DFT results

crystal  symmetry  theory  volume [Å³/atom]
monoclinic Pt<sub>2</sub>AuCu<sub>2</sub>Pd<sub>3</sub>  C2/m, No. 12  PET-OMAD-S (machine-learned potential)  14